Calculated properties

HfZr2NbO8 [P-4m2], +0.75% biaxial strain in the (001) plane
functional: PET-OMAD-S (machine-learned potential)
ΔE vs. the undeformed cell: 2.233 meV atom⁻¹
⟨σ_∥⟩ (tension positive): 4.338 GPa

WMoS2Se2, sheet, +0.8% biaxial strain in its plane
functional: GGA-PBEsol
ΔE vs. the undeformed cell: 1.668 meV atom⁻¹
mean in-plane 2D stress (positive = tensile): 1.253 N/m

BaCu3O4 [Cmmm], under biaxial strain of +3% in the (001) plane, other dimensions fixed
functional: PET-OMat-S (machine-learned potential)
ΔE vs. the undeformed cell: 27.07 meV atom⁻¹
⟨σ_∥⟩ (tension positive): 8.634 GPa

Ge2Ga2Te5 [R3m], under biaxial strain of +0.75% in the (0001) plane
functional: rev-vdW-DF2
ΔE vs. the undeformed cell: 0.675 meV atom⁻¹
⟨σ_∥⟩ (tension positive): 0.627 GPa

ordered ZnS0.5Se0.5 [P-4m2], under biaxial strain of +2% in the (001) plane, other dimensions fixed
functional: CHGNet 0.3.0 (machine-learned potential)
ΔE vs. the undeformed cell: 4.385 meV atom⁻¹
⟨σ_∥⟩ (tension positive): 1.885 GPa

ordered ScIn0.5Ga0.5O3 [R3], under biaxial strain of +1.5% in the (0001) plane
functional: PW91
ΔE vs. the undeformed cell: 5.072 meV atom⁻¹
⟨σ_∥⟩ (tension positive): 4.912 GPa

ordered Ta0.75Nb0.25NO [Cm], under biaxial strain of +1% in the (001) plane
functional: r²SCAN
ΔE vs. the undeformed cell: 3.715 meV atom⁻¹
⟨σ_∥⟩ (tension positive): 4.647 GPa

CdGeO3 [R-3c], under biaxial strain of +2% in the (0001) plane
functional: MACE-MPA-0 (machine-learned potential)
ΔE vs. the undeformed cell: 10.49 meV atom⁻¹
⟨σ_∥⟩ (tension positive): 7.532 GPa

ordered Cd0.5Zn0.5O [P-4m2], -0.75% [100] uniaxial strain
functional: CHGNet 0.3.0 (machine-learned potential)
ΔE vs. the undeformed cell: 0.190 meV atom⁻¹
uniaxial tensile stress (negative in compression): -0.564 GPa

Ba2Al4AsP3 [P21], -1.5% uniaxial strain along [100], other dimensions held
functional: HSE
remark: doubtful: it includes the strain energy of another functional's geometry
ΔE vs. the undeformed cell: -1.240 meV atom⁻¹

β-Si3N4, +2.25% [0001] uniaxial strain
functional: PET-OMAD-S+D3(BJ) (machine-learned potential)
ΔE vs. the undeformed cell: 7.358 meV atom⁻¹
uniaxial tensile stress (negative in compression): 9.878 GPa

ZnSiO3 [Imm2], under biaxial strain of -1.2% in the (100) plane
functional: MACE-MPA-0 (machine-learned potential)
ΔE vs. the undeformed cell: 3.486 meV atom⁻¹
⟨σ_∥⟩ (tension positive): -5.226 GPa